crystal	system	theory	remark	result
hydroxylated (-111) surface of monoclinic HfO2 with 2.3 terminal and 2.3 bridging OH groups per nm²	Cl atom (in Cl2HHfO; bonded to Hf) of the adsorbed product of the step O-HfCl3* + H2O → O-HfCl2(OH)* + HCl (earlier: HfCl4 binds at O-H and loses Cl as HCl), coverage 0.76 per nm²	r2SCAN ΔSCF on r2SCAN+rVV10 geometries	not checked against measurements; the product may have lower forms	core-level Cl 2p3/2 binding-energy shift (relative to Cl bonded to Hf in gaseous HfCl4) -2.24 eV; initial-state part of the Cl 2p3/2 shift (relative to Cl bonded to Hf in gaseous HfCl4) -1.34 eV; final-state (screening) part of the Cl 2p3/2 shift (relative to Cl bonded to Hf in gaseous HfCl4) -0.90 eV
dried amorphous SiO2, with strained, exposed Si and 1.4 free OH per nm²	Cl atom (bonded to Si of the surface) of reacted Si2Cl6 (split into Cl5Si2 (on O) and Cl (on Si)), coverage 0.69 per nm²	PBEsol ΔSCF on r2SCAN+rVV10 geometries	not checked against measurements; one small patch, and a learned potential made the glass; the surface is metastable, as it has a lower form; other products may be lower	core-level Cl 2p3/2 binding-energy shift (relative to Cl bonded to Si in gaseous Si2Cl6) -0.55 eV